First-principles data

GGA-PBEsol predicts that ZnCNi3 in Pm-3m, no. 221 (at the lattice parameters of MgCNi3) has a net spin moment of 0.00 μ_B/atom.
HSE06@PBE predicts that In2Al3NP4 in Cm, no. 8 (ε_biax = +1% in the (010) plane) has a calculated minimum direct band gap of 1.312 eV.
rVV10 predicts that TiMoS2Se2 in P3m1, no. 156 (+4.5% biaxial (0001) strain at constant perpendicular cell length) (remark: doubtful) has a D(E) averaged from about 0.2 eV below to about 0.2 eV above EF of 0.257 states/eV per atom.
PET-OMAD-S (machine-learned potential) predicts that NbSiC2 in P3m1 (P3m1 order with 38% unlike pairs) has an average volume per atom of 12.2 A^3/atom.
LAK gives TiTa2NbO8 in Cmm2, no. 35 a D(E) averaged from about 0.4 eV below to about 0.4 eV above EF of 0.301 states/eV per atom.
PBEsol+D3 gives BeSe in Fm-3m an average volume per atom of 14.2 A^3/atom.
r2SCAN+D3(BJ) predicts that W3MoS4Te4 in P3m1, no. 156 has a calculated E_gap of 0.63 eV.
GGA-PBEsol predicts that CsTlI2 in P-3m1 has a formation energy of -1.20 eV/atom.